a 6-atom Rh cluster on a free monolayer of MoS2, with one top S in 16 missing, lowest form found, unreacted with the surface / rev-vdW-DF2 (remark: the same calculation in r2SCAN+rVV10 missed its lab check; rests on an intact structure that is metastable against reacting with the surface; the program warned about an electronic state) / E_form per atom (vs. bulk metal): 1.65 eV / average energy per atom needed to remove all atoms of the cluster from the surface to vacuum as free atoms: 4.46 eV
Cu_n cluster (n = 5) on silylated α-cristobalite SiO2(101) (OSiMe3 coverage 2.4 nm⁻², OH coverage 2.4 nm⁻²), minimum-energy configuration found, non-reacted with the surface / rev-vdW-DF2 (remark: the same calculation in r2SCAN+rVV10 missed its lab check; may include a change of the surface itself; an atom lies within the surface) / E_form per atom (vs. bulk metal): 1.68 eV / average energy per atom needed to remove all atoms of the cluster from the surface to vacuum as free atoms: 1.92 eV / E_frag (3 + 2 atoms, fragments adsorbed): 1.37 eV
a 2-atom Pt cluster on Si(111), with one CH3 on each top Si atom, lowest form found, unreacted with the surface / DFT-PBEsol (remark: the same calculation in r2SCAN+rVV10 missed its lab check; rests on an intact structure that is metastable against reacting with the surface) / E_form per atom (vs. bulk metal): 3.76 eV
a 6-atom Au cluster on TiN(111), with a full layer of O in the places of the next N, lowest form found, unreacted with the surface / DFT-PBEsol (remark: the same calculation in r2SCAN+rVV10 missed its lab check; a larger cell may hold a lower, longer shape; an idealized termination) / E_form per atom (vs. bulk metal): 1.38 eV / average energy per atom needed to remove all atoms of the cluster from the surface to vacuum as free atoms: 2.36 eV
supported Ta_3 cluster on bare m-HfO2(-111), minimum-energy configuration found, non-reacted with the surface / rev-vdW-DF2 (remark: the same calculation in r2SCAN+rVV10 missed its lab check) / E_form per atom (vs. bulk metal): 2.63 eV / average energy per atom needed to remove all atoms of the cluster from the surface to vacuum as free atoms: 5.63 eV